DFT results

Calculations on RhV4S8 (P-1) with r2SCAN meta-GGA yield a dNN(V–S) of 2.28 Å and a dNN(Rh–S) of 2.39 Å.
Calculations on C24H20CdN10O6 (P-1) with r²SCAN+rVV10 yield a m*h (16° off [1−10]) of 1.2 mₑ, a m*h (21° off [110]) of 2.9 mₑ and a hole eff. mass (8° from ab-plane normal) of 12 mₑ.
With r2SCAN meta-GGA, we obtain for Ca3Ag7Ge4 (Imm2) a computed energy gap of 0.0 eV.
With r2SCAN meta-GGA, we obtain for YSc4Rh5 (P4/mmm) an atomic volume of 17 Å^3/atom.
Calculations on ferberite (FeWO4) (P2/c) with r²SCAN+U yield a Fe-site μ_spin magnitude (incl. SOC) of 3.45 Bohr magnetons.
With r2SCAN meta-GGA, we obtain for Hf2TaRh (P4/mmm) a compression modulus of 169 GPa.
With r²SCAN+U, we obtain for Sr3CaCoO6 (R-3c) a G of 67.4 GPa, a modulus of elasticity of 169 GPa, a Poisson's ratio σ of 0.25, a density of 5.06 g cm⁻³, a bulk modulus of 113 GPa and a universal elastic anisotropy (AU) of 0.12.
With r²SCAN+rVV10, we obtain for ZnScInTe3 (Pnma) a mean Bader atomic volume of zinc of 15.4 Å3, a mean Bader atomic volume of scandium of 11.9 Å3, a mean Bader atomic volume of indium of 29.0 Å3 and a mean Bader atomic volume of tellurium of 40.4 Å3.
Calculations on NaLiYCl5 (C2/c) with r²SCAN+rVV10 yield an electron effective mass me* at 7° from c of 0.82 mₑ and an effective mass of conduction electrons along a direction inclined 7° to the reciprocal lattice vector a* of 3.6 mₑ.
With r2SCAN meta-GGA, we obtain for SrLaGa4 (P6/mmm) an intensity reflection coefficient at 450 nm of 45 %, an intensity reflection coefficient at 550 nm of 43 %, an intensity reflection coefficient at 633 nm of 46 % and an intensity reflection coefficient at 650 nm of 48 %.
Calculations on FePSe (Pmn21) with r2SCAN meta-GGA yield a plasma frequency ωp of 1.31 eV, a vF,rms of 3.24 ×10⁵ m/s, a ρλ of 97.0 ×10⁻¹⁶ Ω m², a min. plasma freq. of 1.06 eV, a ħω_p (max) of 1.45 eV and a resistivity–mean free path product along the best axis of 86.7 ×10⁻¹⁶ Ω m².
With r²SCAN+U, we obtain for Mn5SnO8 (C2) a linear pressure coefficient of Eg of -1.0 meV/GPa, a computed V(dE_g/dV) of 0.15 eV, a computed change in the smallest direct energy gap per unit volumetric strain of 0.73 eV, a d ln M/d ln V of 0.17 and a bulk modulus of 142 GPa.
Calculations on BiCo3O8 (P21) with r²SCAN+U yield an effective mass of electrons of 16.00 mₑ.
With r2SCAN meta-GGA, we obtain for LaCu2GeP (P4/nmm) an interband contribution to ε2 at 3 eV of 15 and an interband contribution to ε2 at 5 eV of 8.5.
With r2SCAN meta-GGA, we obtain for Sc3RuRh2Ga3 (P-62m) an electric field gradient Vzz at Sc of -1.19 ×10²¹ V/m², an EFG asymmetry parameter η at the Sc site of 0.53, a Sc quadrupolar coupling constant CQ (absolute value) of 6.34 MHz, a highest NQR transition frequency for Sc of 1.32 MHz, an electric field gradient Vzz at Ru of 7.18 ×10²¹ V/m² and an EFG asymmetry parameter η at the Ru site of 0.00.
Calculations on USb (R-3m) with r²SCAN+rVV10 yield a uranium site moment of 2.62 Bohr magnetons and an antimony site moment of -0.10 Bohr magnetons. As measured, USb (Fm-3m) has an ordered moment of 2.82 μB (for U, antiferromagnetic).